[HSE06+D3] O₄Ru (C2/c), +2% biaxial (001) strain at constant perpendicular cell length: calculated direct band gap = 3.965 eV, energy relative to the unstrained structure = 0.109 meV atom⁻¹, average of the two in-plane principal stresses (tension taken as positive) = 0.409 GPa
[CHGNet 0.3.0 (machine-learned potential)] ReAl (Pm-3m): Voigt–Reuss–Hill shear modulus = 27.39 GPa, E_Hill = 78.54 GPa, C11 = 208.2 GPa, C12 = 192.7 GPa, C44 = 59.15 GPa, Poisson's ratio ν_H in the Hill approximation = 0.434
[PBEsol] BiCo₂Cu₂In₂Sb (P1), P1 atomic arrangement with 50% mixed pairs: calculated energy gap = 0.0 eV
[rev-vdW-DF2] AtI₃Si (Pmn2₁): calculated direct band gap = 1.827 eV
[HSE06] Al₅As₇Ga₃P (R3m): calculated energy gap = 2.0 eV
[PET-OMat-S (machine-learned potential)] CoGa₃Hf₄ (Pmm2): min. optical phonon freq. at Γ (imag. as negative) = 59.88 cm-1
[PET-OMat-S (machine-learned potential)] O₆Sn₂W (P4₂/mnm): Voigt–Reuss–Hill shear modulus = 79.78 GPa, E_Hill = 209.4 GPa, C11 = 226.8 GPa, C12 = 157.2 GPa, C13 = 136.4 GPa, C33 = 391.6 GPa
[r²SCAN] L12-ordered Fe₃Pt: unit cell dimension a = 3.743 Å, density = 11.48 g/cc, average nearest-neighbor distance = 2.647 Å, shortest Fe–X distance (X in the first shell) = 2.647 Å, longest Fe bond length in the first coordination shell = 2.647 Å [measured: a = 3.75 Å (L1_2)]
[HSE06] RhW (Amm2) (remark: doubtful: it includes the strain energy of another functional's geometry): formation energy per atom = -0.1 eV/atom
[HSE12] Cs3KPd2H4 (Amm2): calculated direct band gap = 2.051 eV
[PBEsol] Al4S4SeTe (C2/m): average of the 5 shortest interatomic distances from the Al site = 2.667 Å
[PBEsol] LuMnRh2 (Pmmm): net magnetic moment μ = 0.0 Bohr magnetons per atom
[r²SCAN] CaMnSb₂ (P4/nmm), (001) biaxial strain, ε = -1.5%: strain perpendicular to the (001) plane = 1.074 %
[HSE06] Fe₂O₉Sr₃Ti (P4/mmm), uniaxial strain ∥ [110]: +0.8%: net magnetic moment μ = 0.5 Bohr magnetons per atom
[PBEsol+SOC] Hf2Co6C (Fm-3m): net magnetic moment μ = 0.2 Bohr magnetons per atom
[HSE03] Mg4Co2NiZn (R-3m): N(E) within ~0.2 eV of E_F = 0.335 states/eV per atom, DOS spin polarization near E_F = -17.93 %, largest atomic spin magnetic moment = 1.908 μ_B